Calculated properties

When cyclo[C(C(CH)(CH3))CHCHC(CH2)CHCH]* + O* → cyclo[C(C(C)(CH3))CHCHC(CH2)CHCH]* + OH* on Ru(0001) is calculated with RPBE//rev-vdW-DF2, the activation barrier from reactants adsorbed at infinite separation is 1.35 eV. When the Langmuir–Hinshelwood step N(CH3)2* + N2H4* → HN(CH3)2* + NH2NH* on Mo(321) is calculated with rev-vdW-DF2 (remark: this method missed its lab check; a much lower path may exist), the activation barrier from reactants adsorbed at infinite separation is 1.14 eV. When the elementary step Ir(CH2CHCH2)(CO)3* + O* → Ir(CH2CCH2)(CO)3* + OH* on Ir(211) is calculated with rev-vdW-DF2 (remark: this method missed its lab check; the barrier may be far too high, as the path may not begin at the reactant's lowest pose; probably too high; only an estimate, as no saddle converged), the activation barrier from reactants adsorbed at infinite separation is 0.71 eV. When the Langmuir–Hinshelwood step RhCl3* + BH2* → RhCl2* + BH2Cl* on Rh(111) is calculated with RPBE//rev-vdW-DF2, the activation barrier from reactants adsorbed at infinite separation is 0.57 eV. We ran r2SCAN+rVV10//rev-vdW-DF2 on the reaction RuCl4* + AlCl3* → AlCl4* + RuCl3* on the Al-terminated RuAl(100) surface (remark: the same calculation in rev-vdW-DF2 missed its lab check; close to its periodic image, so may depend on the cell's size) and found that its activation barrier from reactants adsorbed at infinite separation is 1.17 eV.